Simulation summary

With DD-r2SCAN, we obtain for a Zn_Si center in 4H-silicon carbide (most stable configuration of each charge state) (remark: not checked against measurements) a lowest principal value of the elastic dipole (positive if it expands the crystal) (charge -1, Fermi level at the valence band top) of 2.2 eV, a middle principal value of the elastic dipole (positive if it expands the crystal) (charge -1, Fermi level at the valence band top) of 8.5 eV and a highest principal value of the elastic dipole (positive if it expands the crystal) (charge -1, Fermi level at the valence band top) of 13.0 eV.
Calculations on the (H_i + N_i) complex in monoclinic hafnia (P2_1/c) (most stable configuration of each charge state) with r2SCAN (remark: the pair may not be bound; the supercell may bias an open shell's anisotropy; not checked against measurements) yield a lowest principal value of the elastic dipole (positive if it expands the crystal) (charge +3, Fermi level at the valence band top) of 3.5 eV, a middle principal value of the elastic dipole (positive if it expands the crystal) (charge +3, Fermi level at the valence band top) of 11.8 eV and a highest principal value of the elastic dipole (positive if it expands the crystal) (charge +3, Fermi level at the valence band top) of 16.7 eV.